Computed values

At the hybrid DFT (HSE06) level, RbNiPdF6 in C2 shows a computed direct band gap of 2.85 eV.

According to DFT (r2SCAN), Y₂O₂(CN₂) (yttrium oxide carbodiimide) in P6₃/mmc, no. 194 has a number of 2p electrons per nitrogen atom in filled states of 4.0 and a normalized first moment of the occupied N 2p projected density of states about the VBM of -2.91 eV.